First-principles data

Ca–S bond in gas-phase CaS by r2SCAN-D4//ωB97X-D3(BJ) (remark: not checked against measurements) → bond cleavage energy at 0 K 3.95 eV
amorphous Al2O3 with 7.2 OH per nm², reaction O-H* + PH3 → O-PH2* + H2, 1.11 nm² cell by ωB97M-V//r2SCAN+rVV10 (remark: r2SCAN+rVV10 missed its lab check on barriers; includes a surface proton's move; one patch of a glass that a learned potential made; other bonds change too; the slab has a lower form) → transition-state energy relative to the adsorbed state 2.53 eV
monoclinic ZrO2 of space group P21/c doped with La at a 3.12% cation-site fraction and F at a 1.56% anion-site fraction, 0 GPa, Zr31LaO63F quasirandom supercell, single configuration by r2SCAN+rVV10 → average dynamical charge of La, Born (transverse) 4.41 e, average dynamical charge of Zr, Born (transverse) 5.29 e, average dynamical charge of O, Born (transverse) -2.65 e, average dynamical charge of F, Born (transverse) -1.58 e
ZnO, V_Zn–Cu_Zn, charge -2, spin 1/2, about Cs symmetry, nucleus: Cu with 4 O at 1.82 to 2.08 Å, part of the defect and with the most spin by PBEsol on HSE06 geometries → net unpaired spin inside the atomic Voronoi polyhedron 0.552 electrons
clean (110) surface of molybdenum, reaction [C5H4N]* + Mo(PhEt)2 → [C5H4N]Mo(PhEt)* + PhEt (Mo(PhEt)2 = bis(ethylbenzene)molybdenum) at a full inhibitor layer of pyridine (bound by pyridine → C5H4N* + ½ H2; 4.6 per nm²), supercell area of 1.54 nm² by r2SCAN+rVV10 (remark: not checked against measurements; a structure isn't fully relaxed; from a constrained structure, not a true saddle) → TS energy relative to separated reactants 2.29 eV, transition-state energy relative to the adsorbed state 3.09 eV
bixbyite In2O3, Re_In, most favourable atomic arrangement for each defect charge by DD-r2SCAN (remark: the supercell may bias an open shell's anisotropy; not checked against measurements) → lower bound over defect orientations of the formation energy change per unit tensile biaxial strain in the (001) plane, charge +2, Fermi level at VBM 25 meV/%, maximum dE_f/dε over defect orientations for biaxial tensile strain in the (001) plane, q = +2, EF at the VBM 39 meV/%, lowest slope of formation energy vs. tensile strain among defect orientations, uniaxial stress along [110], charge +2, Fermi level at the valence band maximum 8 meV/%, formation energy change per unit tensile strain under [110] uniaxial stress, highest value over orientations, q = +2, EF at the valence band maximum 13 meV/%
an extra H atom in amorphous Ti35Al15N50, in one cell, at the highest saddle of the easiest endless path, with nearby atoms Ti 1.73, Ti 1.84, N 2.23 Å away by r2SCAN (remark: a learned potential made the glass) → net Bader charge of the hydrogen atom -0.64 e, est. partial vol. of H 3.4 Å3, change in the cell's magnetic moment on adding H 0.21 μB, largest single-atom displacement in the host matrix (species: N) 1.41 angstrom
disordered RuO2 layer on Ru(0001), with 3.8 OH per nm² (a model of ruthenium's native oxide), reaction O-H* + Hf(NMe2)4 → O-Hf(NMe2)3* + HNMe2 (Hf(NMe2)4 = tetrakis(dimethylamido)hafnium) at a full inhibitor layer of (dimethylamino)trimethylsilane (bound by SiMe3(NMe2) + H* → SiC3H9* + C2H7N; 2.5 per nm²), less one molecule per cell,, supercell area of 1.57 nm² by r2SCAN+rVV10 (remark: not checked against measurements; one patch of a glass that a learned potential made) → ΔE, separated reactants → adsorbed products -2.89 eV, ΔE_rxn (separated reactants → separated products) -2.86 eV
gaseous CF3CH2OCF2CHF2, name: 1,1,2,2-tetrafluoroethyl 2,2,2-trifluoroethyl ether by binary-encounter-Bethe (BEB) theory on Hartree-Fock orbitals with an ωB97M-V threshold → maximum total EI cross section 13.9 Å²
a-SiO2 with 4.1 F/nm², reaction SiMe3(NMe2) → SiMe3* + NMe2* (opening one of the surface's Si-O bonds; SiMe3(NMe2) = (dimethylamino)trimethylsilane), supercell area of 1.45 nm² by ωB97M-V//r2SCAN+rVV10 (remark: not checked against measurements; one patch of a glass that a learned potential made; the slab has a lower form) → energy of the adsorbed products relative to the separated reactants, with surface annealing -1.28 eV
W(110) + 7.1 H/nm² (adsorbed on the bare surface), cell area 0.85 nm² by rev-vdW-DF2//r2SCAN+rVV10 (remark: r2SCAN+rVV10 missed its lab check on level shifts) → Φ 4.84 eV, Φ(modified) − Φ(unmodified) -0.15 eV
4H-SiC in P63mc, Fe on Si's site, 4H polytype, hexagonal (h) Si site, neutral, 1e20 defects/cm³, averaged over directions by HSE06 (partly with r2SCAN force constants) + T-matrix and Boltzmann transport (remark: the same calculation in r2SCAN missed its lab check; from a small supercell, whose images affect the defect strongly) → phonon thermal conductivity at 200 K 488 W/m-K, phonon thermal conductivity at 400 K 190 W/m-K, phonon thermal conductivity at 600 K 123 W/m-K
CCHC(C)CH(C)O* → CCHC(C)CHC* + O* on Ru(10-11) by RPBE//rev-vdW-DF2 (remark: not checked against measurements) → energy of reaction with all species adsorbed separately -1.71 eV
CH3CH2CH2CH* → CH3CH2CH2C* + H* on Rh(211) by rev-vdW-DF2 (remark: not checked against measurements) → energy of reaction with all species adsorbed separately -0.56 eV
GeSi3 in P-4m2, Hf_Ge, atomically ordered alloy by r2SCAN (remark: may be far off, from a poor partition) → Bader charge of the Hf atom in charge state 0 1.51 e
Cl adatom layer on the Si/Ti-terminated TiSi2(131) slab (Strukturbericht C54, bulk lattice parameters a < b < c), A = 1.11 nm² by RPBE//rev-vdW-DF2 (remark: not checked against measurements; the surface itself rearranges) → mean reaction energy per adsorbate for forming the adlayer from Cl2(g), at 6.3 nm⁻² -1.95 eV, mean reaction energy per adsorbate for forming the adlayer from Cl2(g), at 7.2 nm⁻² -1.83 eV, mean reaction energy per adsorbate for forming the adlayer from Cl2(g), at 10.9 nm⁻² -1.33 eV
rupture by HF in an aqueous medium of the silicon-silicon bond in the SiH2(OH)-Si(GeH3)3 cluster used to model SiGe, explicit solvation by 3 further H2O, 1 mol dm⁻³ etchant, by an associative mechanism by ωB97M-V/C-PCM//B3LYP-D4 (remark: this method missed its lab check) → Gibbs energy of activation at 25 °C taken as the largest increase from the reactants or any preceding minimum 72.8 kJ/mol, log₁₀(k_TST/s⁻¹) per bond (25 °C, [etchant] = 1 M) 0.0
amorphous TiO2 with 4.1 OH per nm², MoO2Cl2 adsorbed on a full inhibitor layer of ethanol (bound by EtOH + OH* → C2H5O* + H2O; 4.1 per nm²), 1.46 nm² cell, gas at 10 Pa by transition-state theory on HSE06-D3(BJ)//r2SCAN+rVV10 (remark: not checked against measurements; one patch of a glass that a learned potential made; with estimated vibrations) → lg θeq for molecular adsorption at 400 °C, with no reactions considered -5.7
adsorbed HCl on the clean p(2×2)-reconstructed Si0.5Ge0.5(100) surface with buckled dimers, 0.82 intact molecules per nm² by r2SCAN+rVV10 (remark: this method missed its lab check; one random arrangement of the alloy; at best metastable, as a reacted form is lower in r2SCAN+rVV10) → ΔE_ads (negative means binding) -0.39 eV
surface reaction Al(N(CH3)2)Br2(ads) → AlBr2(ads) + N(CH3)2(ads) on Al-terminated γ-TiAl(110) by harmonic transition-state theory on RPBE//rev-vdW-DF2 → decadic logarithm of the forward rate coefficient in s⁻¹ at 200 °C 5.3, decadic logarithm of the forward rate coefficient in s⁻¹ at 300 °C 6.7, decadic logarithm of the forward rate coefficient in s⁻¹ at 400 °C 7.7, 300 °C reverse rate constant per site at unit coverages, log10(k/s⁻¹) 8.2, log10 of the reaction probability per incident gas molecule at 300 °C -0.6
gas-phase dissociation SiMe2(OSiMe3) → SiMe2 + OSiMe3 by r2SCAN-D4//ωB97X-D3(BJ) (remark: not checked against measurements) → bond cleavage energy at 0 K 4.67 eV
fragmentation of surface-bound MoO(NH)(OH)Cl into surface-bound MoO(OH)Cl and NH on the (001) face of beta-Mo2N terminated by molybdenum and nitrogen by harmonic transition-state theory on RPBE//rev-vdW-DF2 → decadic logarithm of the forward rate coefficient in s⁻¹ at 200 °C -2.6, decadic logarithm of the forward rate coefficient in s⁻¹ at 300 °C 0.2, decadic logarithm of the forward rate coefficient in s⁻¹ at 400 °C 2.1, 300 °C reverse rate constant per site at unit coverages, log10(k/s⁻¹) 2.9
an adlayer of atomic Mo on Mo/Si-terminated tetragonal MoSi2(110), 1.25 nm² cell by rev-vdW-DF2 → work function for an areal density of 0.8 adsorbates per nm² 4.15 eV, average net Bader charge on each adsorbate at 0.8 nm^-2 -0.10 e, work function for an areal density of 16.8 adsorbates per nm² 5.31 eV, average net Bader charge on each adsorbate at 16.8 nm^-2 0.01 e
H_O (one H on an O site) in amorphous In-Ga-Zn oxide with In:Ga:Zn = 2:1:1, mean across sites by r2SCAN (remark: a learned potential made the glass; not checked against measurements) → reaction energy per H for filling the vacancy from H2 gas (negative = favorable), charge state 0 when empty and +1 when filled, Fermi level at the CBM -0.65 eV, reaction energy per H for filling the vacancy from H2 gas (negative = favorable), charge state +2 when empty and +1 when filled, Fermi level at the CBM -0.27 eV